{"compound": "rock-salt SnTe", "space_group": "Fm-3m, #225", "method": "r2SCAN+rVV10", "modulus of volume elasticity [GPa]": 47, "expt.": "bulk modulus 44.7 GPa (cubic, single crystal, 150 K, from single-crystal elastic constants)"}